Simulation summary

[LDA] B20 nickel monosilicide: density of states within about 0.2 eV of the Fermi level = 0.341 states/eV per atom
[r²SCAN+D3(BJ)] MgSiN2 (space group P-6m2): density of states within about 0.2 eV of the Fermi level = 0.509 states/eV per atom, mean Fermi velocity = 2.052 10⁵ m/s
[PBEsol] KInCu2O4 (space group Amm2): density of states within about 0.2 eV of the Fermi level = 0.341 states/eV per atom
[LDA (VWN)] Cr2AlB2 MAB phase: density of states within about 0.2 eV of the Fermi level = 0.502 states/eV per atom
[WC] B2 nickel monoaluminide (space group Pm-3m), -0.8% biaxial strain in the (110) plane: density of states within about 0.2 eV of the Fermi level = 0.408 states/eV per atom, mean Fermi velocity = 7.399 10⁵ m/s
[r2SCAN] NbMo (space group Cmmm): density of states within about 0.2 eV of the Fermi level = 0.607 states/eV per atom, mean Fermi velocity = 7.802 10⁵ m/s, energy relative to the P2/m structure = -13.82 meV/atom
[PBE] Ni2BiSb (space group P-6m2): density of states within about 0.2 eV of the Fermi level = 0.628 states/eV per atom, mean Fermi velocity = 5.840 10⁵ m/s
[PBE+rVV10L] InCuF2Cl2 (space group P4mm): density of states within about 0.2 eV of the Fermi level = 0.225 states/eV per atom